| crystal | symmetry | system | method | remark | result | expt. |
|---|---|---|---|---|---|---|
| Nb3Co3Ge2Si | P-62m | - | DFT (PBEsol) | - | heat of formation -0.55 eV atom⁻¹ | - |
| MoVS₄ | P6̄m2 | neutral vanadium vacancy, 24-atom cell, μ_i = μ_i(pure element) | DFT (LDA) | doubtful: it includes the strain energy of another functional's geometry | energy of formation 5.38 eV | - |
| Ru₃Rh | Imm2 | - | PET-OMat-S (machine-learned potential) | - | heat of formation 0.01 eV atom⁻¹ | - |
| Janus SnSSe | - | 2D slab, 4 layers thick | PBEsol+D3(BJ)+SOC | doubtful | ionization potential (IP) 6.22 eV | - |
| bixbyite La₂O₃ | - | substitutional yttrium on the lanthanum site (site 2 of 2), 1 in every 16 substituted | SevenNet-0 (machine-learned potential) | - | ΔE_sub -0.03 eV | - |
| Sc₄AlN₅ | Immm | (010)-oriented surface, film 8.9 angstroms in thickness | DFT (PBEsol) | - | electron affinity 3.45 eV | - |
| HfZrC2 | R-3m | neutral Hf vacancy, 28-atom cell | DFT (PBEsol) | - | electronic density of states near the Fermi level (within about 0.4 eV) 0.297 states/eV per atom | - |
| SnSi₃O₈ | Cmmm | neutral oxygen vacancy (next to 1 O, 2 Si and 1 Sn), 24-atom cell, μ_i = μ_i(pure element) | DFT (PBE) | - | energy of formation 3.53 eV | - |
| PbSiGe2 | R3m | (11-20) surface, 8.5 Å film | DFT (PBE) | - | work function 4.54 eV | - |
| Pb₂SSe | R3̄m | (101̄0)-oriented surface, film 4.9 angstroms in thickness | DFT (PBEsol) | - | electron affinity 3.60 eV | - |
| AlSc₂InN₄ | P2/m | - | DFT (r2SCAN) | - | computed electronic band gap 1.80 eV | - |
| HfSn2Se6 | C2/m | sheet, 1 layer | DFT (PBE) | - | computed smallest direct gap 0.900 eV | - |
| W₃Mo | R3̄m | (0001)-oriented surface, film 5.5 angstroms in thickness | DFT (PBE) | - | work function 4.13 eV | - |
| Ti₃TaNi₂Al₆ | P2/m | (100)-oriented surface, film 20.2 angstroms in thickness | DFT (PBEsol) | - | ⟨d_NN⟩ 2.547 Å; height difference between the highest and lowest nuclei in the film 18.59 Å; shortest interatomic distance 2.374 Å | - |
| InGaPAs | - | film, in (112̄0) orientation,, about 8 Å thick, orientation given in the ordered crystal's axes, with nitrogen in place of the outermost arsenic | r2SCAN+rVV10 | - | ionization potential (IP) 5.40 eV | - |
| MgTe | - | film, in (001) orientation,, thickness: approx. 12 Å | HSE06@PBE | - | electron affinity 4.08 eV | - |
| RhPtO₄ | Cmmm | (010)-oriented surface, film 9.7 angstroms in thickness | DFT (PBE) | - | specific surface energy 0.86 J/m2 | - |
| Co₂AlO₄ | Fd3̄m | - | DFT (PBEsol) | - | volume per atom 9.7 Å3/atom | - |
| K2TaNbO6 | P4/mmm | - | HSE06@PBE | - | computed electronic band gap 3.59 eV | KTa0.5Nb0.5O3 (alloy): band gap = 3.6 eV |
| Bi₂SSe₂ | R3̄m | 2D slab, 1-layer | hybrid DFT (HSE06) | - | electron affinity 4.87 eV | - |
| CoAl | C2/m | - | DFT (PBE) | - | magnetization M 0.27 μB/atom | - |
| Zr2CSn MAX phase | P63/mmc | (11-20) surface, 6.8 Å film | DFT (PBE) | - | ⟨d_NN⟩ 2.402 Å; height difference between the highest and lowest nuclei in the film 4.994 Å; shortest interatomic distance 2.154 Å | - |
| HfTi₃N₄ | R3̄m | neutral titanium vacancy (site 2 of 2), simulation box of 32 atoms | DFT (r2SCAN) | - | electronic density of states near the Fermi level (within about 0.4 eV) 0.373 states/eV per atom | - |
| bcc Fe | Im3̄m | (001)-oriented surface, film 7.1 angstroms in thickness | DFT (LDA) | doubtful: it includes the strain energy of another functional's geometry | specific surface energy 3.37 J/m2 | Fe (Im-3m): mean surface energy = 1.95 J/m² |